Q: What does r2SCAN+SOC give for a neutral Ag antisite on the Ga site (AgGa) in rhombohedral Ba<sub>4</sub>Ag<sub>2</sub>Ga (R-3m) (28-atom supercell, elemental reference states)?
A: The defect formation enthalpy ΔH<sub>f</sub> is 0.45 eV.

Q: What does r2SCAN+SOC give for a neutral Al vacancy in Ca2Rh3Al (R-3m) (24-atom cell, from the pure elements)?
A: The defect formation enthalpy ΔH<sub>f</sub> is 3.20 eV.

Q: What does r2SCAN give for a neutral Sn antisite on the Ge site (SnGe) (site 6 of 6) in rhombohedral SnGe<sub>3</sub> (R3m) (32-atom host supercell, Ge-rich regime)?
A: The defect formation enthalpy ΔH<sub>f</sub> is 0.19 eV.

Task: estimate the PET-OMat-S (machine-learned potential) result for a neutral N monovacancy (VN) in monoclinic Zr<sub>6</sub>C<sub>3</sub>N<sub>2</sub> (C2/m) (33-atom supercell, elemental reference states).
Answer: defect formation enthalpy ΔH<sub>f</sub> 3.82 eV

Q: What does PET-MAD-S 1.6 (machine-learned potential) give for a neutral Mo vacancy (site 3 of 5) in Mo12PtSi3 (Pmmm) (32-atom cell, from the pure elements)?
A: The defect formation enthalpy ΔH<sub>f</sub> is 2.48 eV.

Task: estimate the HSE06 result for a neutral O vacancy in HgMnO3 (R-3) (40-atom cell, from the pure elements) (remark: doubtful: it includes the strain energy of another functional's geometry).
Answer: defect formation enthalpy ΔH<sub>f</sub> 1.93 eV

Task: estimate the r2SCAN+SOC result for a neutral In vacancy (4-fold site) in MgIn5Se8 (I-4m2) (28-atom cell, from the pure elements) (remark: doubtful: it includes the strain energy of another functional's geometry).
Answer: defect formation enthalpy ΔH<sub>f</sub> 1.07 eV

Q: What does LDA give for a neutral Se monovacancy (VSe) (site 4 of 4) in monoclinic Mg<sub>3</sub>Cd<sub>3</sub>S<sub>2</sub>Se<sub>4</sub> (Cm) (36-atom supercell, elemental reference states) (remark: doubtful: it includes the strain energy of another functional's geometry)?
A: The defect formation enthalpy ΔH<sub>f</sub> is 3.68 eV.

Task: estimate the HSE06 result for a neutral Al monovacancy (VAl) (next to 8 Al and 4 Ta) in tetragonal TiTaAl<sub>4</sub> (I-4m2) (24-atom supercell, elemental reference states) (remark: doubtful: it includes the strain energy of another functional's geometry).
Answer: defect formation enthalpy ΔH<sub>f</sub> 1.64 eV

Task: estimate the PBEsol result for a neutral Y antisite on the In site (YIn) in cubic YNi<sub>4</sub>In (F-43m) (24-atom supercell, elemental reference states).
Answer: defect formation enthalpy ΔH<sub>f</sub> -0.19 eV

Task: estimate the HSE06 result for a neutral S vacancy (site 6 of 6) in Cd4Hg3S6Se (R3m) (42-atom cell, from the pure elements) (remark: doubtful: it includes the strain energy of another functional's geometry).
Answer: defect formation enthalpy ΔH<sub>f</sub> 2.14 eV

Task: estimate the r2SCAN result for neutral interstitial Se (Se<sub>i</sub>) in orthorhombic In<sub>3</sub>Se<sub>2</sub> (Fdd2) (30-atom host supercell, In-rich regime).
Answer: defect formation enthalpy ΔH<sub>f</sub> 0.68 eV

Task: estimate the HSE06 result for a neutral S monovacancy (VS) (site 4 of 4) in monoclinic CaGe<sub>3</sub>S<sub>4</sub> (Pm) (32-atom supercell, elemental reference states) (remark: doubtful: it includes the strain energy of another functional's geometry).
Answer: defect formation enthalpy ΔH<sub>f</sub> 1.60 eV

Q: What does PBEsol give for a neutral S monovacancy (VS) (4-fold site) in tetragonal Hf<sub>4</sub>AuS<sub>8</sub> (I-4m2) (26-atom supercell, elemental reference states)?
A: The defect formation enthalpy ΔH<sub>f</sub> is 1.79 eV.

Task: estimate the PBEsol result for neutral interstitial Bi (Bi<sub>i</sub>) in monoclinic Sr<sub>2</sub>AuBiO<sub>6</sub> (C2/m) (50-atom supercell, elemental reference states).
Answer: defect formation enthalpy ΔH<sub>f</sub> 1.73 eV

Task: estimate the SevenNet-l3i5 (machine-learned potential) result for a neutral Ga antisite on the Ti site (GaTi) in hexagonal Ti<sub>3</sub>Ir<sub>2</sub>Ga<sub>3</sub> (P-62m) (24-atom supercell, elemental reference states).
Answer: defect formation enthalpy ΔH<sub>f</sub> 0.60 eV

Task: estimate the PBEsol result for a neutral Ag monovacancy (VAg) in trigonal CoAg<sub>3</sub>C<sub>6</sub>N<sub>6</sub> (P-31m) (32-atom supercell, elemental reference states).
Answer: defect formation enthalpy ΔH<sub>f</sub> 1.87 eV

Q: What does r2SCAN give for a neutral Ga monovacancy (VGa) (next to 2 As and 2 Sb) in monoclinic Ga<sub>6</sub>PAs<sub>2</sub>Sb<sub>3</sub> (Cm) (36-atom supercell, elemental reference states) (remark: doubtful)?
A: The defect formation enthalpy ΔH<sub>f</sub> is 2.56 eV.

Q: What does HSE06 give for a neutral N monovacancy (VN) (next to 2 Hf and 4 Ti) in tetragonal Hf<sub>3</sub>ZrTi<sub>2</sub>N<sub>6</sub> (P4/mmm) (48-atom supercell, elemental reference states) (remark: doubtful: it includes the strain energy of another functional's geometry)?
A: The defect formation enthalpy ΔH<sub>f</sub> is 2.71 eV.

Q: What does PBEsol give for a neutral Al monovacancy (VAl) in cubic CaAlF<sub>6</sub> (Fm-3m) (32-atom supercell, elemental reference states)?
A: The defect formation enthalpy ΔH<sub>f</sub> is 19.19 eV.

Q: What does r2SCAN+rVV10 give for a neutral Zr monovacancy (VZr) in tetragonal MgZr<sub>2</sub>Al (P4/mmm) (36-atom supercell, elemental reference states)?
A: The defect formation enthalpy ΔH<sub>f</sub> is 2.22 eV.

Q: What does PBEsol give for a neutral Ag vacancy in Pd2AgB (R3m) (28-atom cell, from the pure elements)?
A: The defect formation enthalpy ΔH<sub>f</sub> is 1.27 eV.

Q: What does HSE06 give for a neutral P monovacancy (VP) (site 3 of 6) in monoclinic In<sub>4</sub>Ga<sub>3</sub>P<sub>6</sub>As (Cm) (42-atom supercell, elemental reference states) (remark: doubtful: it includes the strain energy of another functional's geometry)?
A: The defect formation enthalpy ΔH<sub>f</sub> is 3.74 eV.

Q: What does r2SCAN+rVV10 give for a neutral S monovacancy (VS) (site 3 of 4) in monoclinic Pb<sub>3</sub>SnS<sub>4</sub> (Pm) (32-atom supercell, elemental reference states)?
A: The defect formation enthalpy ΔH<sub>f</sub> is 2.27 eV.